DFT results

| Crystal | Space group | System | Theory | Result |
|---|---|---|---|---|
| B2NP | R3m | (11-20) surface, 8.7 Å film | DFT-PBE | EA 4.60 eV |
| Ti5NbN6 | C2/m | (100)-oriented surface, 12.7 Å thick film | DFT-PBEsol | surface energy γ 1.52 J/m² |
| TaTiSi2 | R-3m | neutral Ta vacancy, calculated in a cell of 28 atoms | DFT-PBEsol | N(E) within ~0.4 eV of EF 0.627 states/eV per atom |
| PdSi | Pmmn | (001)-oriented surface, 10.0 Å thick film | vdW-DF | N(E) within ~0.2 eV of EF 0.202 states/eV per atom |